{"formula": "CaCu5-type YCu₅", "sg": "No. 191", "xc": "DFT (PBEsol)", "remark": "not checked against measurements", "squared Drude plasma energy (along a) [eV²]": 21.8, "squared Drude plasma energy (along c) [eV²]": 57.2}